Task: estimate the DFT (PBEsol) result for perovskite SrTiO3 with 1 Ti replaced by Y and 1 O by F in a supercell of 8 formula units (minimum-energy configuration among those examined, symmetry P1, at zero applied stress) (remark: not checked against measurements).
Answer: calculated bandgap energy 2.31 eV

Q: What does optB88-vdW//rev-vdW-DF2 give for splitting of chemisorbed MoI4 into adsorbed MoI3 and an iodine adatom on Si-terminated MoSi2(112) with the tetragonal structure (remark: this method puts whole depositions too far uphill)?
A: The ΔrE for separately adsorbed species is -1.79 eV.

Task: estimate the ωB97X-D3(BJ) result for the reactant complex of the gas-phase protolysis Ir(MeCp)(cod) + CH3OH → Ir(CH3O)(cod) + MeCpH (singlet; MeCpH: 1-methylcyclopentadiene, cod: 1,5-cyclooctadiene).
Answer: entropy relative to the separated reactants at 298 K and 1 bar -155.4 J/(mol K) and Σq_Hirshfeld (atoms of reactant 1) 0.04 e

Task: estimate the PW6B95-D3(BJ)//ωB97X-D3(BJ) result for the prereactive complex in the gas-phase abstraction reaction of NbBr5 with CH3 forming NbBr4 and CH3Br (2S+1 = 2) (remark: not checked against measurements).
Answer: enthalpy change from the free reactants at 298 K -27.6 kJ/mol

Task: estimate the r2SCAN meta-GGA result for Cu at the (10-13)[1-210] symmetric tilt grain boundary in hcp Ru (one solute atom per 0.67 nm²) (remark: only its sign was checked against measurements; the host has moments that may be an artifact).
Answer: Rice-Wang change in work of separation per solute atom, solute at its most stable site on either fracture surface (negative if embrittling) -0.72 eV and solute-induced change in work of separation, with the solute at its most stable site on either fracture surface -0.17 J/m2

Q: What does B2GP-PLYP-D3(BJ)//ωB97X-D3(BJ) give for gaseous HfCl3(NSi2H6) (name: trichloro(disilylamido)hafnium) (remark: not checked against measurements)?
A: The vertical ionization energy is 10.32 eV, the ionization energy (adiabatic) is 9.58 eV, the electron affinity at the fixed neutral geometry is 0.09 eV, the adiabatic EA is 0.87 eV and the VDE of the anion is 2.17 eV.

Task: estimate the r²SCAN on PBEsol geometries result for randomly distributed C vacancies in TaC (tantalum carbide) (space group Fm-3m) (12.0 defects per 100 lattice sites, i.e. 24% of the C sublattice).
Answer: Fermi-level DOS per atom 0.33 states/(eV atom)

Task: estimate the transition-state theory on optB88-vdW//r²SCAN+rVV10 result for the reaction Mo(NtBu)2(NMe2)2 → Mo(NtBu)2(NMe2)* + NMe2* (Mo(NtBu)2(NMe2)2 = bis(tert-butylimido)bis(dimethylamido)molybdenum) at a full inhibitor layer of acetic acid (bound by AcOH → C2H3O2* + ½ H2; 5.6 per nm²), less one molecule per cell, on pristine (100) surface of TiN (1.78 nm² slab cell, gas phase at 10 Pa) (remark: not checked against measurements; a structure isn't fully relaxed; from a constrained structure, not a true saddle; with estimated vibrations).
Answer: Arrhenius activation energy at 250 °C, relative to the adsorbed state 2.06 eV, decadic logarithm of the rate coefficient in s⁻¹ for reaction out of the adsorbed state at 250 °C -11.3, log10 of the backward rate constant (s⁻¹) at 250 °C 3.3 and log10 of the gross forward rate per site in s⁻¹ at 250 °C, not corrected for the reverse reaction -14.6

Task: estimate the HSE06 (partly with r²SCAN force constants) + T-matrix and Boltzmann transport result for Ge on Ga's site in zinc-blende GaP (space group F-43m) (charge +1, no free-carrier scattering, 1e20 defects/cm³) (remark: the same calculation in r2SCAN missed its lab check on dopants that give free carriers).
Answer: average phonon-defect scattering rate at 0.5 THz due to the mass difference only 1.5e-05 ns⁻¹, average phonon-defect scattering rate at 1 THz due to the mass difference only 0.00028 ns⁻¹, average phonon-defect scattering rate at 1.5 THz due to the mass difference only 0.0018 ns⁻¹, average phonon-defect scattering rate at 2 THz due to the mass difference only 0.0088 ns⁻¹ and average phonon-defect scattering rate at 3 THz due to the mass difference only 0.16 ns⁻¹

Q: What does CCSD(T)//ωB97X-D3(BJ) give for gaseous LaO (name: lanthanum monoxide) (remark: not checked against measurements)?
A: The vertical ionization energy is 5.37 eV, the ionization energy (adiabatic) is 5.24 eV and the electron affinity at the fixed neutral geometry is 1.05 eV.

Task: estimate the DFT (PBEsol) result for polar orthorhombic (Pca21) Hf0.5Zr0.5O2 with La on 12.5% of the cation sites and F on 6.25% of the anion sites (stress-free, one quasi-random Hf14Zr14La4O60F4 cell, uniform polarization reversal through the tetragonal structure) (remark: the same calculation in r2SCAN+rVV10 missed its lab check; the tetragonal structure is distorted; real films switch at far lower fields).
Answer: homogeneous-switching coercive field from the path's steepest slope, forward 10.9 MV/cm and theoretical intrinsic coercivity from the steepest slope of the polarization-reversal path, backward 6.0 MV/cm

Q: What does DLPNO-CCSD(T)/CBS//B3LYP-D4 plus ωB97M-V/SMD solvation give for the reaction of the F⁻ anion with the silicon nitride model compound Si(OH)3-N(SiH3)2 to break the Si–N bond under aqueous conditions (3 additional explicit water molecules, 1 M etchant, associative mechanism) (remark: this method missed its lab check; the change with temperature is unreliable; ωB97M-V's Si-N barriers are far below those from measured etch rates)?
A: The base-10 logarithm of the per-bond Eyring rate in s⁻¹ at 80 °C and an etchant concentration of 1 mol L⁻¹ is -1.9.